ScTaPt4Ga2 (P-6m2) | DFT (r2SCAN) | mass per unit volume: 14.30 g/cm3 | mean distance to the closest neighbouring atom: 2.619 Å | lattice parameter a: 4.248 Å | lattice constant c: 8.516 Å | avg. NN distance at the Pt site (11 neighbors): 2.764 Å
PtMo₂Si₂ (C2/m) | DFT (r2SCAN) | mass per unit volume: 10.11 g/cm3 | mean distance to the closest neighbouring atom: 2.422 Å | lattice parameter a: 9.811 Å | unit-cell edge length b: 3.901 Å | lattice constant c: 8.668 Å | cell angle beta (conventional cell): 118.6 deg
CaRh₃Sn₂ (P6/mmm) | DFT (r2SCAN) | mass per unit volume: 8.227 g/cm3 | mean distance to the closest neighbouring atom: 2.748 Å | lattice parameter a: 5.819 Å | lattice constant c: 4.035 Å | avg. NN distance at the Sn site (6 neighbors): 2.625 Å
Ti₂MoPt (P4/mmm) | DFT (r2SCAN) | mass per unit volume: 10.30 g/cm3 | mean distance to the closest neighbouring atom: 2.713 Å | lattice parameter a: 3.175 Å | lattice constant c: 6.188 Å | avg. NN distance at the Ti site (14 neighbors): 2.907 Å
TaMo₄S₆Se₄ (P3m1) | r²SCAN+rVV10 | mass per unit volume: 6.191 g/cm3 | mean distance to the closest neighbouring atom: 2.471 Å | lattice parameter a: 3.300 Å | lattice constant c: 30.51 Å | avg. NN distance at the Mo site (6 neighbors): 2.473 Å
Mo₂SnS₂Se₄ (P3m1) | rVV10 | mass per unit volume: 5.657 g/cm3 | mean distance to the closest neighbouring atom: 2.594 Å | lattice parameter a: 3.461 Å | lattice constant c: 19.54 Å | avg. NN distance at the Sn site (6 neighbors): 2.598 Å
CuPt-ordered In₀.₅Ga₀.₅Sb | DFT (r2SCAN) | mass per unit volume: 5.543 g/cm3 | mean distance to the closest neighbouring atom: 2.705 Å | lattice parameter a: 4.487 Å | lattice constant c: 22.06 Å | d_min(Ga–any atom): 2.656 Å
PdCoPt₄ (Pmmm) | DFT-PBEsol | mass per unit volume: 18.31 g/cm3 | mean distance to the closest neighbouring atom: 2.666 Å | lattice parameter a: 2.720 Å | unit-cell edge length b: 3.834 Å | lattice constant c: 8.224 Å | avg. NN distance at the Pt site (12 neighbors): 2.725 Å
BaAl₂TiO₆ (R3̄) | DFT (r2SCAN) | mass per unit volume: 4.128 g/cm3 | mean distance to the closest neighbouring atom: 1.967 Å | lattice parameter a: 4.981 Å | lattice constant c: 18.82 Å | avg. NN distance at the Ti site (6 neighbors): 1.969 Å
Sr₂BiTaO₆ (Fm3̄m) | DFT (r2SCAN) | mass per unit volume: 7.109 g/cm3 | mean distance to the closest neighbouring atom: 2.215 Å | lattice parameter a: 8.517 Å | avg. NN distance at the Bi site (6 neighbors): 2.281 Å
Co₄Pd₅ (I4/mmm) | DFT-PBEsol | mass per unit volume: 10.99 g/cm3 | mean distance to the closest neighbouring atom: 2.486 Å | lattice parameter a: 7.870 Å | lattice constant c: 3.747 Å | avg. NN distance at the Pd site (12 neighbors): 2.665 Å
MnCrF₆ (R3̄) | DFT (r2SCAN) | mass per unit volume: 3.852 g/cm3 | mean distance to the closest neighbouring atom: 1.906 Å | lattice constant c: 13.37 Å | avg. NN distance at the Mn site (6 neighbors): 1.940 Å
Eu3Bi2 (R-3c) | DFT-PBEsol | mass per unit volume: 7.073 g/cm3 | mean distance to the closest neighbouring atom: 3.203 Å | lattice parameter a: 8.319 Å | lattice constant c: 20.54 Å | avg. NN distance at the Eu site (4 neighbors): 3.249 Å
Cs₄KCuO₂Te (P4/mmm) | DFT (r2SCAN) | mass per unit volume: 4.042 g/cm3 | mean distance to the closest neighbouring atom: 2.674 Å | lattice parameter a: 6.043 Å | lattice constant c: 8.931 Å | avg. NN distance at the Te site (12 neighbors): 4.008 Å
ordered Cd₀.₅Zn₀.₅S (Amm2) | DFT (r2SCAN) | mass per unit volume: 5.055 g/cm3 | mean distance to the closest neighbouring atom: 2.425 Å | lattice parameter a: 4.939 Å | unit-cell edge length b: 5.175 Å | lattice constant c: 6.219 Å | avg. NN distance at the S site (5 neighbors): 2.583 Å
ZnSnHg₄S₂Se₄ (Cm) | hybrid DFT (HSE06) | mass per unit volume: 6.782 g/cm3 | mean distance to the closest neighbouring atom: 2.530 Å | lattice parameter a: 7.335 Å | unit-cell edge length b: 12.63 Å | lattice constant c: 7.242 Å | cell angle beta (conventional cell): 94.38 deg
Nb₄Mo₂Si₃Ge (Immm) | DFT (r2SCAN) | mass per unit volume: 7.695 g/cm3 | mean distance to the closest neighbouring atom: 2.523 Å | lattice parameter a: 7.099 Å | unit-cell edge length b: 9.355 Å | lattice constant c: 9.364 Å
AsSeI (C2/m) | rVV10 | mass per unit volume: 5.052 g/cm3 | mean distance to the closest neighbouring atom: 2.730 Å | lattice parameter a: 13.90 Å | unit-cell edge length b: 3.986 Å | lattice constant c: 6.884 Å | cell angle beta (conventional cell): 104.6 deg
ScHTeSe (Cmc2₁) | HSE06+D3 | mass per unit volume: 4.293 g/cm3 | mean distance to the closest neighbouring atom: 2.138 Å | lattice parameter a: 4.024 Å | unit-cell edge length b: 16.73 Å | lattice constant c: 5.805 Å | avg. NN distance at the Te site (4 neighbors): 2.924 Å
Sc2Mg3Ge (Pm) | DFT (r2SCAN) | mass per unit volume: 3.105 g/cm3 | mean distance to the closest neighbouring atom: 2.973 Å | lattice parameter a: 4.310 Å | unit-cell edge length b: 4.485 Å | lattice constant c: 6.860 Å | cell angle beta (conventional cell): 108.2 deg
Hf₂ZrScNb₄ (Cmm2), ordering with Cmm2 symmetry, 67% of pairs unlike | DFT (r2SCAN) | mass per unit volume: 8.801 g/cm3 | mean distance to the closest neighbouring atom: 2.794 Å | lattice parameter a: 5.013 Å | unit-cell edge length b: 10.11 Å | lattice constant c: 19.32 Å
Ca₂MoRuO₆ (C2/m) | DFT (r2SCAN) | mass per unit volume: 5.536 g/cm3 | mean distance to the closest neighbouring atom: 2.062 Å | lattice parameter a: 10.21 Å | unit-cell edge length b: 2.961 Å | lattice constant c: 7.402 Å | cell angle beta (conventional cell): 90.27 deg
CdMn₃Se₂Te₂ (R3m) | hybrid DFT (HSE06) (remark: not the ground state) | mass per unit volume: 4.747 g/cm3 | mean distance to the closest neighbouring atom: 2.647 Å | lattice parameter a: 4.404 Å | lattice constant c: 43.12 Å | avg. NN distance at the Mn site (4 neighbors): 2.691 Å
VTiAs₂ (Pmc2₁) | DFT (r2SCAN) | mass per unit volume: 6.300 g/cm3 | mean distance to the closest neighbouring atom: 2.479 Å | lattice parameter a: 3.449 Å | unit-cell edge length b: 6.322 Å | lattice constant c: 6.012 Å | avg. NN distance at the Ti site (10 neighbors): 2.790 Å